HSE06 run on Rh2In2Sn, (10-10) film, about 8 Å thick (on the ordered crystal's own axes), with Ga for the outermost In finished: work function Φ = 4.55 eV
LDA run on AgAu₂Mn in No. 119, Ni_Ag, 1 of 9 replaced finished: density of states within about 0.4 eV of the Fermi energy = 0.442 states/eV per atom, DOS spin polarization near E_F = -32.81 %, net spin magnetisation per cell = 38.37 μ_B, largest local spin magnetic moment μ_spin = 4.122 μ_B
PBEsol run on rock-salt InP in No. 225 finished: density of states within about 0.4 eV of the Fermi energy = 0.512 states/eV per atom
Hartree-Fock run on Sr3GeO5 in P-43m, neutral Ge vacancy, 36-atom cell finished: net spin magnetisation per cell = 4 μ_B, largest local spin magnetic moment μ_spin = 0.927 μ_B
r²SCAN run on LaTi2FeO6 in R3, neutral Fe vacancy, 40-atom cell, from the pure elements finished: formation enthalpy = -1.88 eV
EAM (force field) run on MoPtTi₃ in No. 63 finished: bulk modulus K = 160 GPa
r2SCAN0 run on S₂Si in No. 14, Sb_Si, 1 of 12 replaced finished: calculated gap between the highest occupied and lowest unoccupied levels = 2.122 eV, net spin magnetisation per cell = 1 μ_B, largest local spin magnetic moment μ_spin = 0.221 μ_B
r2SCAN+rVV10 run on HfS₃ in No. 11, In_S (site 1 of 3), with 16.7% indium finished: a = 5.056 Å, b lattice parameter = 3.550 Å, lattice parameter c = 9.953 Å, average distance from the dopant site to its nearest neighbor = 3.084 Å, relative change in volume per atom = 9.257 %
PBEsol run on Mn₂NbZr(110) in No. 225, t_film = 4.4 Å finished: surface energy per unit area = 2.16 J/m²
r2SCAN+D3(BJ) run on RbNbOBr4 in C2, Sr substituting for Rb, 1 in 4 finished: a = 13.24 Å, b lattice parameter = 4.045 Å, lattice parameter c = 7.587 Å, average bond length at the dopant site (8 nearest neighbors) = 3.239 Å, relative change in volume per atom = -2.499 %
PBEsol run on Co₃Si in No. 139 finished: magnetic moment per atom = 0.65 Bohr magnetons per atom
HSE06 run on C₂KNa(010) in No. 62, t_film = 8.2 Å finished: surface energy per unit area = 0.44 J/m²